{"formula": "baddeleyite (ZrO₂)", "case": "Ga-for-Zr substitution, charge 0, spin 1/2, about C1 symmetry, nucleus: O with 3 Zr at 2.03 to 2.18 Å, 2.93 Å from the atom with the most spin", "xc": "DFT-HSE06", "remark": "a lower, rearranged state exists", "isotropic hyperfine interaction with the oxygen-17 nucleus [MHz]": -4.07, "A_dip(¹⁷O) (A∥ = A_iso + 2A_dip) [MHz]": -4.39, "quadrupolar coupling constant χ of oxygen-17 [MHz]": -0.96, "asymmetry of the EFG tensor": 0.57, "integrated spin magnetization in the atom's Voronoi volume [electrons]": 0.024, "l = 0 projected spin population in the atom's PAW sphere [electrons]": 0.001}
{"formula": "Al-doped CdTe (F-43m, 2.3×10²⁰ cm⁻³, 1.56% of Cd sites substituted)", "case": "periodic array of neutral dopants, at the undoped r2SCAN+rVV10 lattice, no spin-orbit coupling", "xc": "DFT-r2SCAN", "remark": "the same calculation in HSE06 missed its lab check", "Burstein–Moss shift of the undoped host at the same electron concentration in the rigid-band approximation [eV]": 0.850, "optical effective mass m*_opt from rigidly filling the undoped host's conduction band with as many electrons [m_0]": 0.275, "rigid-band unscreened plasma energy of the pristine host at equal electron density [eV]": 1.06}
{"formula": "amorphous mixed oxide of indium, gallium and zinc in the atomic proportions 3:2:1", "case": "O atom (bonded to 1 In and 2 Ga; 3.55 Å from the defect) at interstitial H (charge +1; as a hydroxyl; nearest metals Ga at 2.3 Å, Zn at 2.5 Å, Ga at 2.7 Å, In at 2.7 Å and Ga at 3.0 Å)", "xc": "DFT-r2SCAN", "remark": "such values missed their lab check; a learned potential made the glass", "¹⁷O quadrupole coupling constant (C_Q) [MHz]": 5.39, "asymmetry ηQ of the quadrupole coupling tensor": 0.80}
{"formula": "AlN(0001) with three F for every four top Al atoms, after adsorption of 6.0 HF per nm²", "case": "removal of one surface atom as AlF3(g), 1.00 nm² cell", "xc": "HSE06//r²SCAN+rVV10", "remark": "not checked against measurements; a rebuilt layer, which a real surface needn't reach; an upper bound; the polar slab has an unscreened field", "ΔE_rem (minimum over sites found, any ligands supplied by the surface) [eV]": 2.40}
{"formula": "arsenic vacancy near the Al₂O₃/In₀.₅Ga₀.₅As(110) interface", "case": "7.1 Å into the In0.5Ga0.5As from interface 1, the upper (110) face of In0.5Ga0.5As against Al2O3, at a site bonded to 2 Ga + 2 In", "xc": "DFT-HSE06", "remark": "one site in one model; one charge is only metastable; includes a wider rearrangement of the stack; this method missed its lab check", "(-1/-2) charge transition level above the VBM of In₀.₅Ga₀.₅As [eV]": 1.14, "trap level (-1/-2) below EC of In₀.₅Ga₀.₅As [eV]": -0.62, "Et − Ev (-1/-2), a-Al₂O₃ [eV]": 5.17, "(-1/-2) charge transition level below the CBM of amorphous Al₂O₃ [eV]": 0.26, "(-1/-3) charge transition level above the VBM of In₀.₅Ga₀.₅As [eV]": 1.08, "trap level (-1/-3) below EC of In₀.₅Ga₀.₅As [eV]": -0.56}
{"formula": "MgZnO₂, Pmc2₁ phase, with 6.25% of Zn replaced by Nb (1.3 × 10^21 cm^-3)", "case": "ordered alloy, periodic array of neutral dopants, at the undoped r2SCAN lattice, no spin-orbit coupling", "xc": "LAK on r²SCAN geometries", "remark": "not checked against measurements", "height of the Fermi level above the conduction band bottom in the undoped crystal with the same free-electron density and a uniform neutralising background [eV]": 1.086}
{"formula": "Ga-Zn-O in the amorphous phase (Ga:Zn at. ratio 5:1)", "case": "Zn atom (neighbours O at 1.92, 1.95, 1.98 and 2.04 Å; nearest metal Ga at 2.90 Å), defect-free, quenched sample 7", "xc": "LAK ΔSCF on r²SCAN geometries", "remark": "not checked against measurements; a learned potential made the glass", "core-electron binding energy shift ΔCEBE of Zn 2p from the Zn mean in the defect-free film [eV]": 0.12}
{"formula": "In-Ga-O in the amorphous phase (In:Ga at. ratio 1:5)", "case": "Ga atom (bonded to 5 O; 2.39 Å from the defect) at interstitial H (charge +1; as a hydroxyl; nearest metals Ga at 2.4 Å, Ga at 2.5 Å, Ga at 2.9 Å, In at 3.0 Å and Ga at 3.1 Å)", "xc": "LAK on r²SCAN geometries", "remark": "such values missed their lab check; a learned potential made the glass; includes a lasting rearrangement of the glass", "⁷¹Ga quadrupole coupling constant (C_Q) [MHz]": -21.3}